Calculated properties

compound & system & theory & result \\
\hline
an intermediate of the gas-phase ligand exchange Ru(Me-amd)2(CO)2 + BCl3 → Ru(Me-amd)Cl(CO)2 + BCl2N(C(CH3)(NCH3))(CH3) & singlet, with both the old and the new bonds; Me-amd: N,N'-dimethylacetamidinate & ωB97X-D3(BJ) & Ru–N distance (bond broken in the reaction) 2.15 angstrom; Ru-N MBO (bond broken on reaction) 0.40; B–Cl distance (bond broken in the reaction) 1.96 angstrom; B-Cl MBO (bond broken on reaction) 0.79; ruthenium–chlorine distance for the bond that the reaction forms 2.41 angstrom; Mayer bond order for the ruthenium–chlorine bond established in the course of the reaction 0.61 \\
the gas-phase ligand exchange Ru(CH3)Cp(CO)2 + SiH3N(CH3)2 → Ru(N(CH3)2)Cp(CO)2 + SiH3CH3 & - & ωB97X-D3(BJ) & newly formed Ru–N bond distance in product 1 2.07 angstrom; Mayer's bond order for the new ruthenium-nitrogen bond in the first-listed product 0.82; Ru Hirshfeld charge (first product) 0.38 e; Si-C bond length in the second product (bond formed by the reaction) 1.87 angstrom; Mayer bond index for the Si-C bond formed in the second product 1.10; Hirshfeld partial charge q(Si) in the second product 0.31 e \\